Simulation summary

MACE-MPA-0 (machine-learned potential) gives MgCd2ZnSO3 (Pm, #6) a formation energy of -1.46 eV per atom.